According to GGA-PBEsol, diffusion of the interstitial O along the Σ5 (210)[001] symmetric tilt grain boundary in CsCl-type NiAl (remark: not checked against measurements) has an energy barrier to migration along [001] of 0.28 eV, an energy barrier to migration along [1-20] of 2.18 eV, a lowest-direction migration energy relative to bulk of 0.13 eV and a migration barrier in the easiest direction minus the bulk's, plus the segregation energy of -1.95 eV.
At the r²SCAN level, diffusion of the Al vacancy along the coincidence interface of CoAl(110) with Si-terminated 3C-SiC(111) (matched at 8:11 surface cells, rotated by 12.4°, SiC strained by 3.1% and -3.3%) (remark: this method missed its lab check; an idealized interface; the host has moments that may be an artifact; not relaxed in its magnetic state; a lower path may exist; the interface was relaxed in a higher electronic state) shows an energy barrier to migration along [001] of 2.72 eV, an energy barrier to migration along [1-10] of 3.09 eV, a lowest-direction migration energy relative to bulk of -0.37 eV and a migration barrier in the easiest direction minus the bulk's, plus the segregation energy of -1.51 eV.
According to GGA-PBEsol, diffusion of the Si self-interstitial along the coincidence interface of tetragonal MoSi2(110) with N-terminated wurtzite AlN(000-1) (4:9 lattice match, 0.1° rotation, strains of -2.8% and -3.1% in AlN) (remark: the same calculation in r2SCAN missed its lab check; an idealized interface) has an energy barrier to migration along [-111] of 1.34 eV, an Em in the plane, perpendicular to [-111] of 1.34 eV, a lowest-direction migration energy relative to bulk of 0.92 eV and a migration barrier in the easiest direction minus the bulk's, plus the segregation energy of -4.45 eV.
According to r²SCAN, diffusion of interstitial Co in ditantalum nitride (P-31m) (remark: not checked against measurements) has an activation energy for migration within the (001) plane of 1.93 eV, a barrier to long-range 3D migration of 2.63 eV and a solution energy at the highest saddle point, relative to bulk Co of 5.68 eV.
According to RPBE, diffusion of the interstitial H along the Σ5 (310)[001] symmetric tilt grain boundary in CsCl-type RhAl (remark: not checked against measurements) has an energy barrier to migration along [001] of 0.24 eV, an energy barrier to migration along [1-30] of 1.10 eV, a lowest-direction migration energy relative to bulk of -0.09 eV and a migration barrier in the easiest direction minus the bulk's, plus the segregation energy of -1.39 eV.
According to GGA-PBEsol, diffusion of the N vacancy along the (11-22) twin boundary in WC-type TaN (remark: not checked against measurements) has an energy barrier to migration along [1-100] of 2.39 eV, an energy barrier to migration along [11-2-3] of 2.25 eV, a lowest-direction migration energy relative to bulk of -1.64 eV and a migration barrier in the easiest direction minus the bulk's, plus the segregation energy of -3.10 eV.
According to GGA-PBEsol, diffusion of interstitial H in rhombohedral lanthanum aluminate (path: the lowest for long-range travel, charge +1) (remark: an unconfirmed saddle; not checked against measurements) has a diffusion barrier of 0.23 eV.
According to r²SCAN, diffusion of the interstitial H along the Σ3 (111)[1-10] symmetric tilt grain boundary in CsCl-type IrAl (remark: not checked against measurements) has an energy barrier to migration along [1-10] of 0.81 eV, an energy barrier to migration along [11-2] of 0.81 eV, a lowest-direction migration energy relative to bulk of 0.25 eV and a migration barrier in the easiest direction minus the bulk's, plus the segregation energy of -1.38 eV.
According to r²SCAN, W-vacancy-assisted migration of W-site Ru in tungsten (path: the lowest for long-range travel) has a diffusion barrier of 1.85 eV.
According to HSE06, Hf migration by the interstitial mechanism in monoclinic ZrO2 (P21/c) (path: the lowest for long-range travel along one line, charge +4) (remark: not checked against measurements) has a diffusion barrier of 2.02 eV.
According to PBEsol on r²SCAN geometries, diffusion of interstitial Cu in molybdenum mononitride (Pnma) (b < c < a) (remark: not checked against measurements; the perfect host can distort, which makes this less sure) has an activation energy for migration in the [010] direction of 1.80 eV, an activation energy for migration within the (100) plane of 1.98 eV, a barrier to long-range 3D migration of 2.85 eV and a solution energy at the highest saddle point, relative to bulk Cu of 8.19 eV.
According to GGA-PBEsol, Si migration by the vacancy mechanism in Ag (Fm-3m) (path: the lowest for long-range travel, on Ag's site, paired with a vacancy of Ag) has a diffusion barrier of 0.46 eV.
At the optB86b-vdW on r²SCAN geometries level, diffusion of interstitial Li in cobalt disilicide (Fm-3m) (remark: not checked against measurements) shows a barrier to long-range 3D migration of 2.53 eV and a solution energy at the highest saddle point, relative to bulk Li of 2.35 eV.
According to RPBE, diffusion of the Ru vacancy along the coincidence interface of RuAl(110) with Ta-terminated WC-type TaN(0001) (6:10 lattice match, 24.7° rotation, strains of 1.6% and -0.5% in TaN) (remark: the same calculation in r2SCAN missed its lab check; an idealized interface) has an energy barrier to migration along [001] of 1.88 eV, an energy barrier to migration along [1-10] of 1.88 eV, a lowest-direction migration energy relative to bulk of -0.08 eV and a migration barrier in the easiest direction minus the bulk's, plus the segregation energy of -0.31 eV.
According to optB86b-vdW on r²SCAN geometries, Mn migration by the interstitial mechanism in TiN (Fm-3m) (remark: not checked against measurements) has a barrier to long-range 3D migration of 0.70 eV and a solution energy at the highest saddle point, relative to bulk Mn of 7.30 eV.
According to r²SCAN, the Si adatom on the mixed Rh/Si-terminated RhSi(101) surface (MnP structure) (top atoms rearranged into the most stable geometry found in the bulk-terminated surface cell) (remark: this method missed its lab check on pure metals' adatoms; a lower path may exist) has a migration barrier perpendicular to [010] of 0.75 eV and a diffusion activation energy normal to [010], including the defect formation energy, for the stoichiometric crystal at 300 °C of 1.75 eV.
According to HSE06, diffusion of interstitial Pd in hafnium oxide (Pca21) (path: the lowest for long-range travel along one line, charge +2) (remark: not checked against measurements) has a diffusion barrier of 2.22 eV.
According to optB86b-vdW on r²SCAN geometries, Ag diffusing by the vacancy mechanism in tungsten disilicide (I4/mmm) (substitutional on the Si site, paired with V_Si) (remark: not checked against measurements; activation energies built on it missed their lab check) has an activation energy for migration within the (001) plane of 0.57 eV, an upper bound on the barrier to 3D long-range migration, Em of 1.58 eV and an energy of the highest solute–vacancy exchange transition state above the lowest-energy solute–vacancy pair of 0.40 eV.
According to PBEsol on r²SCAN geometries, Li diffusing by the vacancy mechanism in copper (Fm-3m) (substitutional on the Cu site, paired with V_Cu) (remark: not checked against measurements) has a barrier to long-range 3D migration of 0.79 eV, an energy of the highest solute–vacancy exchange transition state above the lowest-energy solute–vacancy pair of 0.32 eV and a solute–vacancy binding energy (positive = attractive) of 0.04 eV.
At the r²SCAN level, Si diffusion via vacancies in molybdenum disilicide (I4/mmm) (matrix self-diffusion) (remark: not checked against measurements; activation energies built on it missed their lab check) shows an activation energy for migration within the (001) plane of 0.56 eV and an upper bound on the barrier to 3D long-range migration, Em of 1.32 eV.
At the GGA-PBEsol level, the Y adatom on Al/Y-terminated C15 Al2Y(111) (unreconstructed surface, lowest-energy termination) (remark: the same calculation in r2SCAN missed its lab check on pure metals' adatoms; this ideal face wouldn't be stable in equilibrium) shows an Em of 0.30 eV and a diffusion activation energy Q = E_f + Em, stoichiometric crystal at 300 °C of 1.94 eV.
According to r²SCAN, interstitial Hf in HfAl (Cmcm) (remark: this method missed its lab check on diffusion in compounds; its lowest form is Hf on Al's site plus Al interstitial) has an a-axis diffusion barrier of 1.66 eV, a sum of defect formation energy and migration barrier along a, stoichiometric crystal at 300 °C of 5.72 eV, a saddle-point energy relative to the unreconstructed defect, along a of 1.32 eV, a migration barrier along c of 1.38 eV, an Ea of diffusion along [001], formation energy included, stoichiometric material at 300 °C of 5.44 eV and a diffusion barrier along [001] with the lowest metastable state along the pathway as the energy zero of 1.04 eV.
According to GGA-PBEsol, Si_Pd-V_Pd pair in palladium silicide (P-62m) (remark: the same calculation in r2SCAN missed its lab check on diffusion in compounds; its lowest form is 2 × Pd vacancy plus Si interstitial; a lower path may exist; the crystal distorts easily, so it may depend on the cell) has an Em in the basal plane of 1.13 eV, a migration energy in the basal plane, referenced to the lowest-energy metastable state on the migration path of 1.04 eV and an activated-state energy for defect transport parallel to the basal plane, measured from the unreconstructed structure of 0.84 eV.
At the GGA-PBEsol level, a single Ti adatom on the Si-terminated (021) surface of C49-TiSi2 (unreconstructed surface) (remark: the same calculation in r2SCAN missed its lab check on pure metals' adatoms; uses lower magnetic states in which it wasn't relaxed; another, rearranged cut of this plane is lower; this ideal face wouldn't be stable in equilibrium) shows a migration energy barrier in the [100] direction of 1.49 eV and a diffusion activation energy Q = E_f + Em along [100], stoichiometric crystal at 300 °C of 2.82 eV.